According to r²SCAN+rVV10, hexagonal GaN (layered, basal planes fixed flat) with 12.5% Ca cation-site occupancy and a compensating N-site vacancy fraction of 4.17% (zero stress, one Ga42Ca6N46 special quasirandom structure (SQS)) (remark: not checked against measurements) has an energy referenced to the wurtzite polymorph of 339.4 meV per formula unit.
At the DFT-LDA level, zinc-blende-type AlN alloyed with Ca and Hf at cation fractions of 8.33% and 8.33%, respectively (zero stress, one Al40Ca4Hf4N48 special quasirandom structure (SQS)) (remark: not checked against measurements) shows an energy referenced to the wurtzite polymorph of 59.1 meV per formula unit.
According to DFT-LDA, layered hexagonal (held flat) Ga0.75Sc0.25N with Y on 2.08% of the cation sites (stress-free, one quasi-random Ga35Sc12YN48 cell) (remark: not checked against measurements) has an energy referenced to the wurtzite polymorph of 240.6 meV per formula unit.
According to DFT (PBEsol), Gd-doped zinc-blende GaN (25% of cations replaced) (zero stress, one Ga36Gd12N48 special quasirandom structure (SQS)) (remark: not checked against measurements) has an energy referenced to the wurtzite polymorph of 68.5 meV per formula unit.
According to DFT (PBEsol), rs-AlN with 8.33 cation% Mg and 4.17 cation% Ta (zero stress, one Al42Mg4Ta2N48 special quasirandom structure (SQS)) (remark: the same calculation in r2SCAN+rVV10 missed its lab check) has an energy referenced to the wurtzite polymorph of 164.2 meV per formula unit.
According to r²SCAN+rVV10, zinc-blende-type ZnO alloyed with Li and In at cation fractions of 8.33% and 8.33%, respectively (zero stress, one Zn40Li4In4O48 special quasirandom structure (SQS)) (remark: not checked against measurements) has an energy referenced to the wurtzite polymorph of 10.3 meV per formula unit.
At the r²SCAN+rVV10 level, Ga-doped zinc-blende Al0.75Sc0.25N (8.33% of cations replaced) (zero stress, one Al32Sc12Ga4N48 special quasirandom structure (SQS)) (remark: not checked against measurements) shows an energy referenced to the wurtzite polymorph of 93.9 meV per formula unit.
According to r2SCAN meta-GGA, rock salt Ga0.75Sc0.25N with compensating vacancies on 4.17% of the cation sites and compensating vacancies on 4.17% of the N sites (zero stress, one Ga34Sc12N46 special quasirandom structure (SQS)) (remark: the same calculation in r2SCAN+rVV10 missed its lab check) has an energy referenced to the wurtzite polymorph of 395.7 meV per formula unit.
At the DFT (PBEsol) level, layered hexagonal (held flat) GaN with compensating vacancies on 4.17% of the cation sites and compensating vacancies on 4.17% of the N sites (Ga46N46 supercell, zero stress) (remark: not checked against measurements) shows an energy referenced to the wurtzite polymorph of 352.5 meV per formula unit.
According to DFT-LDA, Gd-doped zinc-blende Ga0.75Sc0.25N (16.7% of cations replaced) (zero stress, one Ga28Sc12Gd8N48 special quasirandom structure (SQS)) (remark: not checked against measurements) has an energy referenced to the wurtzite polymorph of 67.0 meV per formula unit.
According to DFT-LDA, rocksalt-structured GaN with substitutional Er at a cation fraction of 50% (zero stress, one Ga24Er24N48 special quasirandom structure (SQS)) (remark: the same calculation in r2SCAN+rVV10 missed its lab check) has an energy referenced to the wurtzite polymorph of 211.7 meV per formula unit.
According to r2SCAN meta-GGA, Zn-doped rocksalt AlN with 18.8% cation substitution and charge-compensating vacancies on 6.25% of the nitrogen sites (zero stress, one Al39Zn9N45 special quasirandom structure (SQS)) (remark: the same calculation in r2SCAN+rVV10 missed its lab check) has an energy referenced to the wurtzite polymorph of 336.2 meV per formula unit.
At the DFT-LDA level, rs-GaN with 16.7 cation% Ca and 8.33 cation% Ta (zero stress, one Ga36Ca8Ta4N48 special quasirandom structure (SQS)) (remark: the same calculation in r2SCAN+rVV10 missed its lab check) shows an energy referenced to the wurtzite polymorph of 431.0 meV per formula unit.
According to DFT (PBEsol), AlN in the flat-layer P6_3/mmc-type hexagonal structure (planarity imposed), with Ca on 33.3% and Ta on 16.7% of cation sites (zero stress, one Al24Ca16Ta8N48 special quasirandom structure (SQS)) (remark: not checked against measurements) has an energy referenced to the wurtzite polymorph of 48.4 meV per formula unit.
At the DFT-LDA level, zinc blende Al0.83Sc0.17N with Y on 4.17% of the cation sites (stress-free, one quasi-random Al38Sc8Y2N48 cell) (remark: not checked against measurements) shows an energy referenced to the wurtzite polymorph of 80.1 meV per formula unit.
At the HSE06 on r²SCAN+rVV10 geometries level, rocksalt-structured AlN with substitutional Lu at a cation fraction of 4.17% (zero stress, one Al46Lu2N48 special quasirandom structure (SQS)) (remark: the same calculation in r2SCAN+rVV10 missed its lab check) shows an energy referenced to the wurtzite polymorph of 305.9 meV per formula unit.
According to HSE06 on r²SCAN+rVV10 geometries, rock salt AlN with Mg on 25% of the cation sites and Hf on 25% of the cation sites (stress-free, one quasi-random Al24Mg12Hf12N48 cell) (remark: the same calculation in r2SCAN+rVV10 missed its lab check) has an energy referenced to the wurtzite polymorph of 25.7 meV per formula unit.
According to DFT-LDA, rocksalt-structured GaN with substitutional Er at a cation fraction of 25% (zero stress, one Ga36Er12N48 special quasirandom structure (SQS)) (remark: the same calculation in r2SCAN+rVV10 missed its lab check) has an energy referenced to the wurtzite polymorph of 500.4 meV per formula unit.
At the r2SCAN meta-GGA level, layered hexagonal phase of Al0.75Sc0.25N with titanium on 12.5% of the cation sites and a compensating cation-vacancy concentration of 4.17% of those sites, constrained to stay flat (zero stress, one Al28Sc12Ti6N48 special quasirandom structure (SQS)) (remark: not checked against measurements) shows an energy referenced to the wurtzite polymorph of 36.7 meV per formula unit.
At the r2SCAN meta-GGA level, zinc blende ZnO with uncompensated vacancies on 4.17% of the O sites (Zn48O46 supercell, zero stress) (remark: not checked against measurements) shows an energy referenced to the wurtzite polymorph of 18.0 meV per formula unit.
According to r²SCAN+rVV10, B-doped zinc-blende Al0.75Sc0.25N (4.17% of cations replaced) (zero stress, one Al34Sc12B2N48 special quasirandom structure (SQS)) (remark: not checked against measurements) has an energy referenced to the wurtzite polymorph of 92.0 meV per formula unit.
According to r2SCAN meta-GGA, layered hexagonal GaN doped with 20.8 cat% B, held flat (zero stress, one Ga38B10N48 special quasirandom structure (SQS)) (remark: not checked against measurements) has an energy referenced to the wurtzite polymorph of 387.8 meV per formula unit.
According to r²SCAN+rVV10, zincblende Al0.67Sc0.33N containing compensating cation vacancies (2.08% of cation sites) and nitrogen vacancies (2.08% of nitrogen sites) (zero stress, one Al31Sc16N47 special quasirandom structure (SQS)) (remark: not checked against measurements) has an energy referenced to the wurtzite polymorph of 133.8 meV per formula unit.
According to r2SCAN meta-GGA, zinc blende Ga0.75Sc0.25N with compensating vacancies on 2.08% of the cation sites and compensating vacancies on 2.08% of the N sites (stress-free, one quasi-random Ga35Sc12N47 cell) (remark: not checked against measurements) has an energy referenced to the wurtzite polymorph of 64.6 meV per formula unit.